{"compound": "Au₂InSb(100) surface", "space_group": "P2₁/m", "system": "11.2 Å film", "method": "PBE+D3(BJ)", "remark": "doubtful: it includes the strain energy of another functional's geometry", "specific surface energy [J/m²]": 0.8}
{"compound": "TaNbCN(11-20) surface", "space_group": "R3m", "system": "4.7 Å film", "method": "MACE-MPA-0 (machine-learned potential)", "specific surface energy [J/m²]": 2.5}
{"compound": "Ti2O3", "space_group": "R-3c", "system": "(0001) surface, 6.9 Å film", "method": "LDA", "specific surface energy [J/m²]": 2.1}
{"compound": "orthorhombic manganese phosphide(001) surface", "space_group": "Pnma", "system": "5.8 Å film", "method": "SevenNet-0 (machine-learned potential)", "specific surface energy [J/m²]": 1.5}
{"compound": "In2PSb", "space_group": "P3m1", "system": "(11-20) surface, 6.6 Å film", "method": "PET-OMat-S (machine-learned potential)", "specific surface energy [J/m²]": 0.3}
{"compound": "HfZrN₂(11-20) surface", "space_group": "P-6m2", "system": "4.7 Å film", "method": "PBEsol", "specific surface energy [J/m²]": 2.8}
{"compound": "wurtzite cadmium selenide(11-20) surface", "space_group": "P6₃mc", "system": "4.3 Å film", "method": "PBE", "remark": "doubtful: it includes the strain energy of another functional's geometry", "specific surface energy [J/m²]": 0.2}
{"compound": "Ir3Ni2", "space_group": "C2/m", "system": "(100) surface, 11.3 Å film", "method": "PBEsol", "specific surface energy [J/m²]": 3.0}